Simulation summary

At the DFT-HSE06 level, HfI4 [C2/c] shows an electronic part of the relative permittivity (εel) of 4.57, an optical refractive index of 2.14, a refractive index anisotropy (Δn) of 0.113, a R (below Eg) of 0.132 and an electronic polarizability of 26.2 Å³ per formula unit.
According to DFT-HSE06, NaYPO4F [C2/m, no. 12] has an electronic part of the relative permittivity (εel) of 2.68, an optical refractive index of 1.64, a refractive index anisotropy (Δn) of 0.030, a R (below Eg) of 0.058 and an electronic polarizability of 8.25 Å³ per formula unit.
At the DFT-HSE06 level, RbCr(C2O4)2·2H2O [C2/m, no. 12] shows an electronic part of the relative permittivity (εel) of 2.33, an optical refractive index of 1.53, a refractive index anisotropy (Δn) of 0.246, a R (below Eg) of 0.043 and an electronic polarizability of 17.9 Å³ per formula unit.
According to r2SCAN and r2SCAN+rVV10, SmRbTe2 [R-3m, no. 166] has an electronic part of the relative permittivity (εel) of 5.95, an ε_ion of 6.28, an optical refractive index of 2.44, a refractive index anisotropy (Δn) of 0.393, a R (below Eg) of 0.175 and an electronic polarizability of 22.6 Å³ per formula unit.